First-principles data

With PBE+U, we obtain for ScNi₂F₈ (I4̄2m, tetragonal) a lattice constant a of 4.766 Å and a lattice constant c of 10.91 Å.